r2SCAN-D4//ωB97X-D3(BJ) run on dissociative electron attachment to gas-phase WF5(NiPr2) forming NiPr2⁻ and WF5 (remark: not checked against measurements) finished: minimum energy thermochemically required for the reaction at 0 K = 2.51 eV
CCSD(T)//ωB97X-D3(BJ) run on gas-phase dissociative ionization e⁻ + BMe3(thf) → BMe2(thf)⁺ + CH3 + 2 e⁻, thf: tetrahydrofuran (remark: not checked against measurements) finished: minimum energy thermochemically required for the reaction at 0 K = 8.09 eV
PBE0-D3(BJ)//ωB97X-D3(BJ) run on gas-phase dissociative ionization e⁻ + Ti(NCO)(NMe2)3 → Ti(NCO)(NMe2)2⁺ + NMe2 + 2 e⁻ (remark: not checked against measurements) finished: minimum energy thermochemically required for the reaction at 0 K = 9.66 eV
r2SCAN-D4//ωB97X-D3(BJ) run on the gas-phase dissociative ionization e⁻ + WCl5(OSiMe3) → WCl5 + OSiMe3⁺ (rearranged) + 2 e⁻ (remark: not checked against measurements) finished: minimum energy thermochemically required for the reaction at 0 K = 9.82 eV